| formula | symmetry | system | theory | remark | density of states within about 0.2 eV of the Fermi energy [states/eV per atom] |
|---|---|---|---|---|---|
| Janus PtSSe | P3m1, #156 | - | DFT (LDA) | doubtful | 0.177 |
| Ge2Si2TaW | - | (100)-cut slab, about 8 Å thick (on the ordered crystal's own axes), with Sn for the outermost Ge | r2SCAN+SOC | - | 0.518 |
| CHfN2Zr2 | Immm, #71 | (001) slab, 19.6 Å film | r2SCAN+rVV10 | - | 0.300 |
| BCSc | P63/mmc, #194 | (11-20) slab, 8.7 Å film | DFT-PBEsol | - | 0.386 |
| TaSi2 | I4/mmm | (101) surface, 9.1 Å film | DFT-PBE | - | 0.512 |
| epsilon-Ti2N | P42/mnm | (001) surface, 4.6 Å film | RPBE | - | 1.084 |
| C3Nb4Ta2 | C2/m, #12 | - | DFT-PBE | - | 0.334 |
| ordered LiMg0.5Zn0.5Ag2 | R-3m, #166 | (10-10) slab, 6.6 Å film | DFT (r2SCAN) | doubtful | 0.334 |